Simulation summary

Al₅As₄GaP₂ (Cm, monoclinic)
functional: DFT (PBE)
volume: 22.6 Å³/atom

CdMgSe₄Zn₂ (Cm, monoclinic)
functional: PET-OMat-S (machine-learned potential)
volume: 26.0 Å³/atom

Al₂GaIn₃N₆ (Cm, monoclinic)
functional: DFT (PBEsol)
volume: 12.9 Å³/atom

Ni₃Tc (Pm-3m, cubic)
functional: DFT (PBEsol)
volume: 11.3 Å³/atom